| crystal | space group | case | functional | remark | result |
|---|---|---|---|---|---|
| gallium antimonide | I4̄m2 | Te substitutional on Sb (Te_Sb), +3% (001) epitaxial strain, dopant fraction 1/16 | PBEsol | - | a-axis length 4.452 Å; cell length c 5.956 Å; doped-site bond distance d_avg, averaged over the 4 nearest neighbours 2.772 Å; relative change in volume per atom 0.241 % |
| RhPb2 | I4/mcm | (101) surface, 4.4 Å film | optB88-vdW | doubtful: it includes the strain energy of another functional's geometry | E_surf 0.6 J/m2 |
| (001)-oriented rock-salt aluminum arsenide surface | - | 13.1-Å-thick slab | WC | doubtful | Fermi-level density of states 0.373 states/eV per atom |
| bixbyite gadolinia | - | neutral Li in an interstitial position (Liᵢ), 40-atom supercell | PBE | - | largest host-atom relaxation distance 0.223 Å |
| Zn3SSe2 | P63mc | neutral S-on-Se antisite (site 1 of 2), 36-atom cell, from the pure elements | rSCAN | doubtful: it includes the strain energy of another functional's geometry | energy of formation -0.2 eV |
| PtPdGeSi | Pmn21 | (100) surface, 7.1 Å film | LDA | - | density of electronic states g(E) within roughly 0.2 eV on either side of the Fermi level 0.387 states/eV per atom |
| AuCuAl₂ | P2₁/m | - | PET-MAD-S 1.6 (machine-learned potential) | - | GH 40.62 GPa; Young's modulus (Voigt–Reuss–Hill average) 107.5 GPa; νH 0.323; speed of sound (longitudinal, polycrystalline) 4.300 km s⁻¹; isotropic aggregate VS 2.200 km s⁻¹; θD^el 294.0 K |
| Fe₃NiB₂ | Fmm2 | - | MACE-MPA-0 (machine-learned potential) | - | GH 128.1 GPa; Young's modulus (Voigt–Reuss–Hill average) 322.7 GPa; νH 0.260; speed of sound (longitudinal, polycrystalline) 7.183 km s⁻¹; isotropic aggregate VS 4.091 km s⁻¹; θD^el 651.7 K |
| ordered Sn₀.₅Si₀.₅O₂ | I4̄ | - | PBEsol | - | volume 18 Å3/atom |
| NbW2SnS8 | P-6m2 | Te substituting for S (site 2 of 4), 1 in 24 | r²SCAN+rVV10 | - | a-axis length 3.322 Å; cell length c 25.02 Å; doped-site bond distance d_avg, averaged over the 3 nearest neighbours 2.791 Å; relative change in volume per atom 2.163 % |
| O'3-NaNiO2 | C2/m | N substituting for O, 25% N | PBE | - | density of electronic states g(E) within roughly 0.4 eV on either side of the Fermi level 0.258 states/eV per atom; spin polarization near EF 84.30 %; total magnetization of the cell 1.001 μB; max. atomic spin moment ms 0.748 μB |
| NbWTe₄ | P6̄m2 | I substitutional on Te (I_Te) (next to 3 Nb), 1 in every 16 substituted | rev-vdW-DF2 | - | substitution energy E_sub -0.8 eV |
| tetra-auricupride (AuCu) | - | (110) facet, 12.1-Å-thick slab | PBE+D3(BJ) | doubtful | density of electronic states g(E) within roughly 0.2 eV on either side of the Fermi level 0.252 states/eV per atom |
| hafnium silicate | I4₁/amd | As substitutional on O (As_O), 1 in every 24 substituted | PBE | - | total magnetization of the cell 1 μB; max. atomic spin moment ms 0.233 μB |
| manganese antimonide | P6₃/mmc | - | PBEsol | doubtful | density of electronic states g(E) within roughly 0.2 eV on either side of the Fermi level 0.749 states/eV per atom |
| (101̄0)-oriented C14 zirconium dialuminide surface | - | 13.7-Å-thick slab | PBEsol | - | E_surf 1.8 J/m2 |
| indium arsenide | - | neutral Li in an interstitial position (Liᵢ), indium-rich, 32 atoms/cell | SevenNet-0+D3(BJ) (machine-learned potential) | - | energy of formation -0.8 eV |
| MgCdSSe | P3m1 | neutral Cd vacancy, 36-atom cell, from the pure elements | PBE | - | energy of formation 3.4 eV |
| (111)-oriented L12 MnZn₃ surface | - | 4.4-Å-thick slab | PBE | not the ground state | density of electronic states g(E) within roughly 0.2 eV on either side of the Fermi level 0.552 states/eV per atom; max. atomic spin moment ms 3.402 μB |
| chalcopyrite CdGeP2 | I-42d | (110) surface, 6.1 Å film | PBEsol | - | average nearest-neighbour interatomic distance 2.346 Å; slab thickness d between the centres of the outermost atoms 4.827 Å; shortest interatomic contact 2.227 Å |
| Sb₃GaSe₂Te₄ | Cm | - | PBE+D3(BJ) | doubtful | density of electronic states g(E) within roughly 0.2 eV on either side of the Fermi level 0.122 states/eV per atom |
| CoCu₄ | C2/m | - | PBEsol | - | total magnetic moment per atom 0.3 μB/atom |
| NaLiGaH2 | I4mm | (110) surface, 4.3 Å film | PBE | - | slab thickness d between the centres of the outermost atoms 2.512 Å; shortest interatomic contact 1.762 Å |
| (010)-oriented InAl₃AsBi₃ surface | Cm | 4.4-Å-thick slab | PBEsol | - | average nearest-neighbour interatomic distance 2.597 Å; slab thickness d between the centres of the outermost atoms 3.178 Å; shortest interatomic contact 2.411 Å |
| MoSSe | Pnma | neutral missing S atom (v_S), 24-atom supercell | r²SCAN+D3(BJ) | - | mean outward relaxation of the nearest neighbours around the defect -0.024 Å; largest host-atom relaxation distance 0.053 Å |
| KTlAg₆Se₄ | Cm | - | MACE-MPA-0 (machine-learned potential) | - | bulk modulus 27 GPa |
| Ti2AlN | P63/mmc | neutral N vacancy, 32-atom cell | PBEsol | - | density of electronic states g(E) within roughly 0.4 eV on either side of the Fermi level 0.548 states/eV per atom |
| (112̄0)-oriented GeSiCSn surface | R3m | 3.8-Å-thick slab | PBE | - | average nearest-neighbour interatomic distance 2.020 Å; slab thickness d between the centres of the outermost atoms 2.942 Å; shortest interatomic contact 1.798 Å |
| (001)-oriented germanium surface | - | H-terminated 13.0 Å slab | r2SCAN | - | E_vac − E_CBM 3.8 eV |
| Ge₂Sb₂Se₅ | Cm | - | r²SCAN+rVV10 | - | calculated band gap Eg 0.0 eV |
| MgCd₃ZnTe₅ | R3m | - | PBEsol | - | electron band mass 0.08 m_0 |
| SrZnPF | - | thin film exposing the (100) face, t ≈ 8 Å, outermost Zn atoms replaced with Cd | PBE+D3(BJ) | - | E_vac − E_CBM 3.0 eV |